Computed values

| Crystal | Symmetry | Case | Functional | Remark | Result |
|---|---|---|---|---|---|
| sodium magnesium fluoride (NaMgF₃) | Pnma, no. 62 | Oᵢ⁰ defect, 40-atom supercell | DFT-r2SCAN | - | largest host-atom relaxation distance 1.076 angstrom |
| ordered Ga₀.₈Al₀.₂As | Cm, no. 8 | - | DFT-r2SCAN | - | directionally averaged hole effective mass (harmonic mean) 0.143 m0 |
| MgInAlO4 | R3m | Fe substituting for Mg, 1 in 4 | DFT-PBE | doubtful: the moment doesn't fit the electron count, so bands are partly filled on this k-mesh | calculated largest spacing between adjacent energy levels near the Fermi level 0.764 eV; calculated ε(lowest unoccupied) − ε(highest occupied) 0.000 eV |
| MoPH | P-6m2 | (11-20) surface, 4.5 Å film | CHGNet 0.3.0 (machine-learned potential) | - | surface energy per unit area 1.06 J/m² |
| ordered Ge₀.₅Si₀.₅O₂ | P4̄2₁m, no. 113 | (001) face, slab thickness = 16.7 Å | DFT-HSE06 | - | electron affinity (EA) 4.92 eV |
| tantalum sulfide (TaS₂) | R3̄m, no. 166 | freestanding sheet, 1-layer | vdW-DF2 | - | formation energy -1.12 eV per atom |
| Sc2InN3 | P-3m1 | (10-10) surface, 14.0 Å film | DFT-PBEsol | - | nearest-neighbor distance averaged over all atoms 2.142 angstrom; film thickness t from the outermost nuclear positions 12.85 angstrom; shortest interatomic distance d_min 1.985 angstrom |
| CdIn2Se4 | I-42m | (101) surface, 5.2 Å film | DFT-PBEsol | - | surface energy per unit area 0.35 J/m² |
| Hg2MgZn5S4Te4 | P1 | - | TPSS | doubtful: it includes the strain energy of another functional's geometry | mixing enthalpy with respect to Cm HgZn₃S₂Te₂ and Cm HgMg₃S₂Te₂ -12.72 meV per atom |
| WVS4 | P-6m2 | neutral Cu interstitial, 24-atom cell | PBE+D3(BJ) | - | largest host-atom relaxation distance 0.212 angstrom |
| InGaAl2O6 | Cm | Hg substituting for In, 1 in 4 | DFT-PBEsol | - | net magnetic moment of the simulation cell (spin only) 1 μB; largest local spin magnetic moment μ_spin 0.214 μB |
| ordered W₀.₇₅Mo₀.₂₅Si₂ | Immm, no. 71 | (010) face, slab thickness = 11.8 Å | DFT-PBEsol | - | WF 4.51 eV |
| niobium arsenide (NbAs) | I4₁md, no. 109 | (100) face, slab thickness = 3.4 Å | rev-vdW-DF2 | - | WF 5.01 eV |
| Al1 As2 Ga1 In2 N2 | Pm, no. 6 | - | MACE-MPA-0 (machine-learned potential) | - | mixing enthalpy with respect to Pm In₂GaAlN₄ and Pm In₂GaAlAs₄ 127.5 meV per atom |
| Ga2 In2 S3 Se1 | P3m1, no. 156 | Sᵢ⁰ defect, 32 atoms per supercell, pure elements as reference | DFT (LDA) | doubtful: it includes the strain energy of another functional's geometry | energy of formation 1.02 eV |
| rutile GeO2 | P42/mnm | (001) surface, 4.3 Å film | DFT-r2SCAN | - | electron affinity (EA) 6.23 eV |
| epsilon-FeSi | - | Si_Fe⁰ defect, Si-rich limit, 32-atom supercell | DFT-PBE | doubtful: it includes the strain energy of another functional's geometry | energy of formation 0.91 eV |
| anti-Th3P4-type La₄Sb₃ | - | V_Sb⁰ defect, La-rich limit, 28-atom supercell | WC | doubtful: it includes the strain energy of another functional's geometry | energy of formation 1.21 eV |
| yttrium indium aluminum nitride (YInAlN₃) | Cm, no. 8 | - | DFT-r2SCAN | - | conduction-band effective mass 0.35 m0 |
| C3 Hf2 N1 Zr2 | R3̄m, no. 166 | V_Zr⁰ defect, 32 atoms per supercell, pure elements as reference | DFT-r2SCAN | - | energy of formation 8.87 eV |
| niobium bismuth antimonide (Nb₆BiSb) | Pm3̄, no. 200 | - | PW91 | - | mean atomic volume 18.9 Å3/atom |
| GeSi3C3Sn | P3m1 | - | DFT (LDA) | - | mean atomic volume 13.6 Å3/atom |
| Bi1 Sb1 Se1 Te2 | R3m, no. 160 | freestanding sheet, 2L | PBE+D3(BJ) | - | calculated VBM–CBM gap 0.42 eV |
| wurtzite BP | - | (112̄0) face, slab thickness = 7.9 Å | RPBE | - | VBM depth below vacuum 5.65 eV |
| ordered MoS₀.₅Se₁.₅ | Cm, no. 8 | freestanding sheet, 3L | DFT (LDA) | - | directionally averaged hole effective mass (harmonic mean) 0.956 m0 |
| Pd6ZnHg | P-6m2 | neutral Zn-on-Pd antisite (site 1 of 2), 24-atom cell | DFT-r2SCAN | doubtful | density of states N(E) averaged over approximately E_F ± 0.4 eV 0.619 states/eV per atom |
| ScCu3In2O6 | C2/m | (010) surface, 9.8 Å film | DFT-PBEsol | - | electron affinity (EA) 3.75 eV |
| Al2 Ga2 P1 Sb3 | Amm2, no. 38 | - | DFT-PBEsol | doubtful: the gap is so narrow that the bands may be crossed or inverted | calculated VBM–CBM gap 0.14 eV |
| Hf1 S1 Se1 | P2/m, no. 10 | V_Hf⁰ defect (next to 2 S and 4 Se), 24-atom supercell | DFT-PBE | doubtful: the moment doesn't fit the electron count, so bands are partly filled on this k-mesh | net magnetic moment of the simulation cell (spin only) 1.204 μB; largest local spin magnetic moment μ_spin 0.285 μB |
| Ru | - | (111) film, about 13 Å thick | DFT (LDA) | - | cell parameter a 2.652 angstrom; nearest-neighbor distance averaged over all atoms 2.603 angstrom; thickness d from the bottommost to the topmost atom 10.68 angstrom |
| tantalum phosphide (TaP) | I4₁md, no. 109 | (110) face, slab thickness = 7.0 Å | WC | - | WF 4.38 eV |
| barium strontium titanium oxide (Ba₂SrTi₃O₉) | Pmm2, no. 25 | V_Ba⁰ defect, 30 atoms per supercell, pure elements as reference | DFT-r2SCAN | doubtful: it includes the strain energy of another functional's geometry | energy of formation 9.80 eV |